Simulation summary

According to r²SCAN+rVV10, a polar tetragonal (P4mm) PbZr$_{0.5}$Ti$_{0.5}$O$_3$(001) slab between the (001) faces of two short-circuited gold electrodes (16 cation planes thick, ending in (Zr,Ti)O2 below and PbO above, ordered alloy, fcc Au strained to fit the film, abrupt single-domain model, polarized toward the top interface) (remark: not checked against measurements; sensitive to the k-mesh) has a mid-film electric displacement of 73.6 μC cm⁻².
At the r²SCAN+rVV10 level, FE PbTiO$_3$ (tetragonal, P4mm, (001) orientation) contacted on both sides by VN(001) electrodes shorted together (16 cation planes thick, ending in TiO2 below and PbO above, rock-salt VN strained to fit the film, abrupt single-domain model, polarized toward the top interface) (remark: not checked against measurements; the electrode is strained by up to 5.3%; sensitive to spin; carriers spilled into the film in r2SCAN+rVV10, so barriers and fields reflect a pinned band edge, not the interface) shows a mid-film electric displacement of 90.0 μC cm⁻².